DFT results

Calculations on interstitial H (charge 0; as H on metal; nearest metals Zn at 1.7 Å, Ga at 2.0 Å, Zn at 3.3 Å, Zn at 3.7 Å and In at 3.7 Å) in underdense amorphous InGaZnO₄ of density 4.75 g/cm³ with r2SCAN meta-GGA (remark: not checked against measurements; a learned potential made the glass; the structure isn't a minimum in HSE06; this form is never the stable one in HSE06) yield an rms EPR linewidth ΔB_rms (whole pattern, In, Ga and H hyperfine structure) of 14.5 mT, an overall ESR hyperfine broadening from In, Ga and H nuclei (standard deviation σ, single dominant nucleus excluded) of 11.3 mT and a spin participation ratio (as a fraction of a cell of about 170 atoms) of 0.042.